First-principles data

At the MS-PBEl level, a tetragonal Al₂ZrSi(100) slab (space group I4/mmm) (7.7 Å slab) shows a surface energy per unit area of 1.62 J m-2. At the HSE06 level, an orthorhombic NbK₃O₂S₂(110) slab (space group Fmm2) (17.2 Å slab) shows a surface energy per unit area of 0.27 J m-2. At the HISS level, a tetragonal NbLaPO(100) slab (space group P4/nmm) (6.0 Å slab) (remark: doubtful: it includes the strain energy of another functional's geometry) shows a surface energy per unit area of 1.61 J m-2. At the PBEsol level, a monoclinic Cu₂Au₄Ba₃(110) slab (space group C2/m) (8.5 Å slab) shows a surface energy per unit area of 0.76 J m-2. At the HSE06 level, a monoclinic Fe₂YLaCGe₂(010) slab (space group Cm) (4.0 Å slab) (remark: doubtful: it includes the strain energy of another functional's geometry) shows a surface energy per unit area of 1.76 J m-2. At the SevenNet-l3i5 (machine-learned potential) level, a monoclinic Sn₂Cu₃Pd₄(001) slab (space group C2/m) (15.9 Å slab) shows a surface energy per unit area of 1.23 J m-2. According to r²SCAN+SOC, the (010) surface of Pd6AuZn2 (space group Fmmm) (10.9 Å film) (remark: doubtful: it includes the strain energy of another functional's geometry) has a surface energy per unit area of 1.65 J m-2. At the LDA level, an orthorhombic Ti₂ZrGeO₈(100) slab (space group Cmm2) (9.7 Å slab) (remark: doubtful: it includes the strain energy of another functional's geometry) shows a surface energy per unit area of 1.09 J m-2. According to EAM (force field), a monoclinic Al₄Cu₅Co(010) slab (space group C2/m) (4.0 Å slab) has a surface energy per unit area of 1.30 J m-2. According to HSE06, a tetragonal Y₄CSn₂(100) slab (space group I4/mmm) (11.8 Å slab) (remark: doubtful: it includes the strain energy of another functional's geometry) has a surface energy per unit area of 1.23 J m-2. At the HSE06 level, an orthorhombic FeZr₃(100) slab (space group Cmcm) (6.5 Å slab) (remark: doubtful: it includes the strain energy of another functional's geometry) shows a surface energy per unit area of 1.77 J m-2. At the HSE06 level, a monoclinic ordered Cs₀.₄Li₀.₆Br(010) slab (space group C2/m) (6.5 Å slab) shows a surface energy per unit area of 0.15 J m-2.